DFT results

We ran transition-state theory on HSE06-D3(BJ)//r2SCAN+rVV10 on the etch step Br2(g) → Br (held as an anion, near the surface but with no covalent bond to it) + Br (on a further Si and its neighbour Si), with the surface's Si-Si parted (the first reaction of Br2 near the Si-Si chain bond of (*Si)(*SiH)2SiBr) on (110)-oriented silicon in which every top surface atom carries one H atom (periodic slab with a lateral area of 1.25 nm²) (remark: r2SCAN+rVV10 missed its lab check on barriers; a lower path may exist; another bond may react more easily) and found that its log10 of the rate of crossing the barrier in s⁻¹ (from the gas at 1 Torr, per free site, 25 °C) is -7.9, its log10 of the rate of crossing the barrier in s⁻¹ (from the gas at 1 Torr, per free site, 250 °C) is -3.6, its log10 of the rate of crossing the barrier in s⁻¹ (from the gas at 1 Torr, per free site, 600 °C) is -1.2, its log10 of the rate constant of crossing the barrier in s⁻¹ (from the adsorbed state, 25 °C) is -3.1, its log10 of the rate constant of crossing the barrier in s⁻¹ (from the adsorbed state, 250 °C) is 3.5 and its log10 of the rate constant of crossing the barrier in s⁻¹ (from the adsorbed state, 600 °C) is 7.0. When the etch step CF3I(g) → CF3 (on 1 O) + I (on 3 In) (CF3I breaking its C-I bond) on adsorbate-free bixbyite In2O3(111) (periodic slab with a lateral area of 1.78 nm²) is calculated with transition-state theory on RPBE//r2SCAN+rVV10 (remark: not checked against measurements), the log10 of the rate of crossing the barrier in s⁻¹ (from the gas at 1 Torr, per free site, 25 °C) is -24.2, the log10 of the rate of crossing the barrier in s⁻¹ (from the gas at 1 Torr, per free site, 250 °C) is -13.2 and the log10 of the rate of crossing the barrier in s⁻¹ (from the gas at 1 Torr, per free site, 600 °C) is -7.2. We ran transition-state theory on r2SCAN+rVV10 on the reaction B-O-H* + GaMe3 → B-O-GaMe2* + CH4 (next cycle's ligand exchange; following O-H* + BCl3 → O-BCl2* + HCl and then O-BCl2* + H2O → O-BCl(OH)* + HCl and then O-BCl(OH)* + H2O → O-B(OH)2* + HCl; the grafted B is bonded to one O of the surface) on α-cristobalite SiO2(101) with 4.9 single silanols per nm² (1.63 nm² cell) (remark: this method missed its lab check on barriers) and found that its log10 of the rate of crossing the barrier in s⁻¹ (from the gas at 1 Torr, per free site, 100 °C) is -0.9, its log10 of the rate of crossing the barrier in s⁻¹ (from the gas at 1 Torr, per free site, 200 °C) is -0.7, its log10 of the rate of crossing the barrier in s⁻¹ (from the gas at 1 Torr, per free site, 300 °C) is -0.6, its log10 of the rate of crossing the barrier in s⁻¹ (from the gas at 1 Torr, per free site, 400 °C) is -0.5, its log10 of the rate constant of crossing the barrier in s⁻¹ (from the adsorbed state, 100 °C) is 1.2 and its log10 of the rate constant of crossing the barrier in s⁻¹ (from the adsorbed state, 200 °C) is 3.7. We ran transition-state theory on rev-vdW-DF2//r2SCAN+rVV10 on the reaction O-AlH2(NEtMe2)* + H2O → O-AlH(OH)(NEtMe2)* + H2 (co-reactant's ligand exchange; following O-H* + AlH3(NEtMe2) → O-AlH2(NEtMe2)* + H2; the grafted Al is bonded to one O and one OH of the surface) on hydroxylated α-Al2O3(0001), with 15.3 bridging OH per nm² (1.37 nm² cell) (remark: r2SCAN+rVV10 missed its lab check on barriers; other bonds change too) and found that its log10 of the rate of crossing the barrier in s⁻¹ (from the gas at 1 Torr, per free site, 200 °C) is 4.9, its log10 of the rate of crossing the barrier in s⁻¹ (from the gas at 1 Torr, per free site, 300 °C) is 4.6, its log10 of the rate of crossing the barrier in s⁻¹ (from the gas at 1 Torr, per free site, 400 °C) is 4.4, its log10 of the rate constant of crossing the barrier in s⁻¹ (from the adsorbed state, 100 °C) is 7.6, its log10 of the rate constant of crossing the barrier in s⁻¹ (from the adsorbed state, 200 °C) is 8.7 and its log10 of the rate constant of crossing the barrier in s⁻¹ (from the adsorbed state, 300 °C) is 9.5.